Simulation summary

Crystal, Case, Functional, Remark, ΔE_rxn for the ligand-uptake step [eV]
"fluorinated α-Al2O3(0001), with 10.2 F per nm²", "reaction Al(OCH3)2* + F* + Si(CH3)3(OCH3)(g) → Al(OCH3)3* + SiF(CH3)3(g) at a top Al atom (originally bonded to 3 F and 3 O), in a rebuilt form of the surface, 1.37 nm² cell", ωB97M-V//r2SCAN+rVV10, "not checked against measurements; the starting site has a lower form; the surface has many rebuilt forms, and lower ones may exist", -0.48